Simulation summary

At the r²SCAN+rVV10 level, lone yttrium adatom on suspended monolayer 1H-WS₂ with one oxygen dopant replacing an S atom of the upper face (at the transition state for passing through) shows an out-of-plane position relative to the sheet centre plane of 0.78 Å, a Bader effective charge of Y, positive for electron loss of 1.69 e, a Hirshfeld atomic spin moment, Y of 0.18 μB, a M_tot of 1 μB, a nearest-neighbor Y–O distance of 2.01 Å and a nearest-neighbor Y–W distance of 2.55 Å. At the r²SCAN+rVV10 level, one Se atom on free-standing monolayer 1H-MoS2 with O in place of one S of the upper face (at the transition state for passing through) (remark: bonds of the sheet break open; new bonds form within the sheet) shows a height h relative to the sheet's mid-plane (positive above) of 0.23 Å, a Bader net charge Q_Se of 0.03 e, a local magnetic moment of Se (PAW sphere) of 0.00 μB, a shortest distance between the guest Se and the S atoms of the sheet of 2.27 Å, a shortest distance between the guest Se and the Mo atoms of the sheet of 2.39 Å and a maximum displacement magnitude u_max among sheet atoms of 1.59 Å. According to r²SCAN+rVV10, Sc/1T-HfS₂ monolayer with one upper-face S monovacancy (one Sc atom, no substrate) (at the transition state for passing through) has an out-of-plane position relative to the sheet centre plane of 0.56 Å, a Bader effective charge of Sc, positive for electron loss of 1.60 e, a nearest-neighbor Sc–S distance of 2.42 Å, a nearest-neighbor Sc–Hf distance of 2.88 Å and a deformation energy of the sheet of 4.35 eV. According to r²SCAN+rVV10, one Zr atom on free-standing monolayer GaS with one S vacancy in the upper face (at its deepest site) (remark: a lower state that displaces an atom of the sheet isn't counted) has an out-of-plane position relative to the sheet centre plane of 0.15 Å, a Bader effective charge of Zr, positive for electron loss of 1.29 e, a Hirshfeld atomic spin moment, Zr of 0.00 μB, a M_tot of 0.0 μB, a nearest-neighbor Zr–Ga distance of 2.59 Å and a nearest-neighbor Zr–S distance of 2.73 Å. According to r²SCAN+rVV10, Re adatom on free-standing 1L 1H-WSe₂ with a V_W + 3V_Se defect complex of adjacent sites, cut from the upper face (where it lands from above) (remark: this method missed its lab check) has an out-of-plane position relative to the sheet centre plane of -0.14 Å. At the r²SCAN+rVV10 level, Fe adatom on free-standing 1L 1H-MoSe₂ with a V_Mo + 3V_Se defect complex of adjacent sites, cut from the upper face (where it lands from above) (remark: this method missed its lab check) shows an out-of-plane position relative to the sheet centre plane of 0.21 Å. According to r²SCAN+rVV10, one Sr atom on free-standing monolayer 1T-PtSe2 with one Pt vacancy (where it lands from above) (remark: this method missed its lab check; the atom pulls one of the sheet's from its place) has an out-of-plane position relative to the sheet centre plane of 2.69 Å. According to r²SCAN+rVV10, Re adatom on free-standing 1L 1H-WS₂ with a V_W + 3V_S defect complex of adjacent sites, cut from the upper face (where it lands from above) (remark: this method missed its lab check) has an out-of-plane position relative to the sheet centre plane of -0.11 Å.